{"compound": "AuBaN", "space_group": "C2/c", "method": "HSE06", "theoretical direct band gap [eV]": 0.718}
{"compound": "YbI2", "space_group": "Pnnm", "system": "+1.8% shear strain between [001] and [100]", "method": "HSE06", "remark": "doubtful: two programs disagree under PBEsol; 4f levels left out", "theoretical direct band gap [eV]": 4.652}
{"compound": "C34H16", "space_group": "P21/c", "system": "-1.5% biaxial strain in the (001) plane", "method": "RS-DDH", "theoretical direct band gap [eV]": 2.756}
{"compound": "TiAgScSe4", "space_group": "Imma", "system": "on the lattice of ScAgZrSe4", "method": "HSE06", "theoretical direct band gap [eV]": 0.652}